{"compound": "SiOCH model surface of methylated a-SiO₂ (2.8 Si-CH₃/nm², 1.4 OH/nm²)", "system": "butanoic acid adsorbed, surface cell area 1.45 nm²", "method": "transition-state theory on HSE06-D3(BJ)//r2SCAN+rVV10", "remark": "not checked against measurements; one patch of a glass that a learned potential made; the slab may have a lower form", "Arrhenius activation energy for molecular desorption (250 °C) [eV]": 0.89, "decadic logarithm of the molecular desorption rate constant in s⁻¹ at 150 °C": 7.3, "decadic logarithm of the molecular desorption rate constant in s⁻¹ at 250 °C": 9.3, "decadic logarithm of the molecular desorption rate constant in s⁻¹ at 350 °C": 10.7, "decadic logarithm of the molecular desorption rate constant in s⁻¹ at 450 °C": 11.7}